{"compound": "PSc3Te", "space_group": "No. 11", "system": "(010) surface plane, 7.8-Å-thick slab", "method": "TM", "N(E) within ~0.2 eV of EF [states/eV per atom]": 1.086}